Computed values

According to DFT (r2SCAN), Ni4Co3Hf2 (C2/m, No. 12) has a frozen-geometry energy gain of ferromagnetic over antiparallel order of -9.8 meV per magnetic atom, a Δ(E_AFM − EFM) per +1% volumetric strain of 0.53 meV per magnetic atom, a ratio of local moment magnitudes in the ferromagnetic state to those in the antiferromagnetic state of 1.05 and an excess volume ΔV/V of the FM configuration over the antiparallel configuration of 0.11 %. At the DFT (r2SCAN) level, Ni3Co3Fe (R3, No. 146) shows a frozen-geometry energy gain of ferromagnetic over antiparallel order of 131.3 meV per magnetic atom, a Δ(E_AFM − EFM) per +1% volumetric strain of -0.60 meV per magnetic atom, an excess volume ΔV/V of the FM configuration over the antiparallel configuration of -0.42 % and a ratio of local moment magnitudes in the ferromagnetic state to those in the antiferromagnetic state of 1.11. According to DFT (r2SCAN), Ni4Co4Fe (I4/mmm, No. 139) has a frozen-geometry energy gain of ferromagnetic over antiparallel order of 139.3 meV per magnetic atom, a Δ(E_AFM − EFM) per +1% volumetric strain of -0.69 meV per magnetic atom, a ratio of local moment magnitudes in the ferromagnetic state to those in the antiferromagnetic state of 1.20 and an excess volume ΔV/V of the FM configuration over the antiparallel configuration of -0.48 %. According to DFT (r2SCAN), AlCoFe2 (Immm, No. 71) has a frozen-geometry energy gain of ferromagnetic over antiparallel order of 110.4 meV per magnetic atom, a Δ(E_AFM − EFM) per +1% volumetric strain of -1.48 meV per magnetic atom, a ratio of local moment magnitudes in the ferromagnetic state to those in the antiferromagnetic state of 0.98 and an excess volume ΔV/V of the FM configuration over the antiparallel configuration of -0.92 %.